DFT results

formula  symmetry  theory  result
hexagonal Ba₃OsN₃  P6₃/m, no. 176  DFT (r2SCAN)  density-of-states mass of conduction electrons 4.5 m0; effective conduction band density of states (300 K) 2.4e+20 per cm³; energy separation to the next conduction band of the same spin 0.05 eV; effective mass of holes 2.3 m0; hole DOS mass mdh 6.1 m0; valence band effective density of states Nv at 300 K 3.8e+20 per cm³
trigonal Ba₂Sr₄N₃I₃  P3̄m1, no. 164  r²SCAN+rVV10  density-of-states mass of conduction electrons 2.3 m0; effective conduction band density of states (300 K) 8.6e+19 per cm³; E_CB2 − E_CB1 1.03 eV; effective mass of holes 10 m0; hole DOS mass mdh 19 m0; valence band effective density of states Nv at 300 K 2e+21 per cm³
KAgP2O6  P21/c  DFT (r2SCAN)  density-of-states mass of conduction electrons 0.55 m0; effective conduction band density of states (300 K) 1e+19 per cm³; E_CB2 − E_CB1 0.64 eV; effective mass of holes 15 m0; hole DOS mass mdh 13 m0; valence band effective density of states Nv at 300 K 1.2e+21 per cm³
triclinic C₄H₂Cl₂O₃  P1̄, no. 2  r²SCAN+rVV10  density-of-states mass of conduction electrons 5.3 m0; effective conduction band density of states (300 K) 3.1e+20 per cm³; E_CB2 − E_CB1 0.02 eV; effective mass of holes 4.8 m0; hole DOS mass mdh 6.5 m0; valence band effective density of states Nv at 300 K 4.1e+20 per cm³